First-principles data

Calculations on the reaction Si-O + NH3 → Si-NH2 + H-O of one molecule with one Si-O bond in glassy SiO2 (attack on the Si of an SiO4 unit at one 1.63 Å bond chosen for a low saddle point, leaving O shared by 2 Si with a bridging angle of 143°) with rev-vdW-DF2 on r2SCAN+rVV10 geometries (remark: not checked against measurements; a learned potential made the glass; other bonds change too) yield a reactant complex energy with respect to the isolated molecule and the empty glass of -0.60 eV.
Calculations on an F atom (in a molecule with no bond to the surface; bonded to C; one of 3 alike) of intact adsorbed CHF3 on bare amorphous InGaZnO4 (coverage 0.86 per nm²) with r2SCAN on r2SCAN+rVV10 geometries (remark: one small patch, and a learned potential made the glass) yield a Bader charge on F in the ground state of -0.67 e, a final-state partial charge on F from Bader analysis, including the charge of the core hole of 0.06 e, a core-hole-induced increase in the adsorbate's Bader electron count (overestimates CT) of 0.08 and a difference between the highest and lowest initial-state F 1s shifts of like atoms of 0.38 eV.